Within DFT (PBEsol), rhombohedral KScS2 (space group No. 166) is found to have a lowest zone-centre optic mode frequency (negative when imaginary) of 118.1 cm-1, an average lattice thermal conductivity at 300 K of 5.927 W/m·K, a κ_lat ⊥ c at 300 K of 6.858 W/m·K, a lattice thermal conductivity κL along c at 300 K of 4.063 W/m·K and a directionally averaged lattice thermal conductivity at 300 K without isotope scattering of 5.986 W/m·K.
Within HISS, orthorhombic yttrium monosilicide (space group No. 63) (on the lattice of LuSi) is found to have a lowest zone-centre optic mode frequency (negative when imaginary) of 175.3 cm-1.